We ran HSE06+D3(BJ) on the (11-20) surface plane of ordered AlP0.5As0.5 [R3m] (7.9 Å slab) and found that its electron affinity is 4.04 eV.
When TiPtSe2Te2 [Pm] is calculated with r2SCAN+D3(BJ), the formation energy is -0.69 eV/atom.
We ran r2SCAN+D3(BJ) on ordered SnS0.5Se1.5 [P2_1/m] and found that its formation energy is -0.47 eV/atom.
When the (110) surface plane of SrCaPBr [P4/mmm] (6.1 Å slab) is calculated with DFT (PBE), the surface energy is 0.34 J/m2.
When SnSi5C6 [P31m] is calculated with PBE+D3(BJ) (remark: doubtful: it includes the strain energy of another functional's geometry), the formation energy is -0.11 eV/atom.
When the (010) surface plane of ordered Zr0.5Ti0.5Si [Pmc2_1] (5.2 Å slab) is calculated with DFT (LDA) (remark: doubtful: it includes the strain energy of another functional's geometry), the surface energy is 2.61 J/m2.
When the (11-20) surface plane of MnAsO3 [R3m] (10.9 Å slab) is calculated with DFT (PBEsol), the density of states within about 0.2 eV of the Fermi level is 0.167 states/eV per atom, the spin polarisation near the Fermi level is 100 % and the largest spin moment on one atom is 3.697 μB.
We ran DFT (PBEsol) on the point defect Ga(i)^{0} in Y3Sc4GaN8 [Pmmm] (periodic cell with 32 atoms) and found that its largest shift of a host atom is 1.033 Å.
When the (11-20) surface of α-GeTe [R3m] (4.2 Å film) is calculated with DFT (LDA), the electron affinity is 4.06 eV. Experimentally, GeTe (R3m) has an electron affinity of 4.2 eV (2e+20 carriers per cm³, from Al-Al2O3-GeTe junction, tunnelling).
We ran DFT (PBEsol) on ordered K0.5Li0.5BiO3 [R32] and found that its highest zone-centre vibration of the computed cell is 641.9 cm⁻¹.
When the point defect Re(Mo) (next to 6 S) in ordered MoS1.5Te0.5 [P3m1] (substitution level 1/8) is calculated with DFT (LDA) (remark: doubtful: it includes the strain energy of another functional's geometry), the substitution energy is 1.85 eV.
When the (11-20) surface plane of HgGaAlO4 [R3m] (6.3 Å slab) is calculated with DFT (PBEsol), the mean distance to the nearest neighbour is 1.880 Å, the distance between the film's outermost nuclei is 6.522 Å and the shortest distance between two atoms is 1.819 Å.